Calculated properties

formula & space group & method & cell volume per atom [A^3/atom] \\
\hline
Fe2MnS6Sn & P-3m1 & r2SCAN & 21 \\